Simulation summary

We ran MACE-MPA-0 (machine-learned potential) on orthorhombic BiO₆Sr₂Ta (Pmm2, No. 25) (remark: doubtful: it includes the strain energy of another functional's geometry) and found that its formation energy is -2.60 eV per atom.
When rock-salt GaP (Fm3̄m, No. 225) is calculated with PET-OMAD-S (machine-learned potential), the formation energy is -0.06 eV per atom. In experiments on GaP (cubic, F-43m), the formation enthalpy is -102 kJ/mol.
When monoclinic N₈Nb₇Ta (P2/m, No. 10) is calculated with GGA-PBE (remark: doubtful: it includes the strain energy of another functional's geometry), the formation energy is -0.98 eV per atom.
We ran rev-vdW-DF2 on orthorhombic B₄LiSn₂ (Amm2, No. 38) and found that its formation energy is 0.44 eV per atom.
When tetragonal MgO₂Sn (P4/nmm, No. 129) is calculated with r2SCAN meta-GGA (remark: doubtful: it includes the strain energy of another functional's geometry), the formation energy is -2.00 eV per atom.
When tetragonal AsBiCa₄O (I4mm, No. 107) is calculated with r2SCAN meta-GGA, the formation energy is -1.84 eV per atom.
We ran r2SCAN meta-GGA on rhombohedral F₂LaO₂Y (R3m, No. 160) (remark: doubtful: it includes the strain energy of another functional's geometry) and found that its formation energy is -4.16 eV per atom.
We ran GGA-PBEsol on HfTaTi6Si8 (Pmm2) and found that its formation energy is -0.56 eV per atom.
When trigonal Al₂LaO₆Y (P3̄m1, No. 164) is calculated with revTPSS (remark: doubtful: it includes the strain energy of another functional's geometry), the formation energy is -3.17 eV per atom.
When tetragonal AlAs₂Br₂V (I4̄m2, No. 119) is calculated with MACE-MPA-0 (machine-learned potential), the formation energy is -0.33 eV per atom.
When monoclinic CdMg₂O₄Zn (C2, No. 5) is calculated with PBE+D3(BJ) (remark: doubtful: it includes the strain energy of another functional's geometry), the formation energy is -1.92 eV per atom.
When hexagonal Ga₂InSb₃ (P6₃mc, No. 186) is calculated with revPBE (remark: doubtful: it includes the strain energy of another functional's geometry), the formation energy is -0.13 eV per atom.